VZrO4 (P2/c) by r2SCAN+U -> elastic constant (C46) -0.3 GPa
Zr3CoBi (P21/m) by r2SCAN -> bulk modulus 102 GPa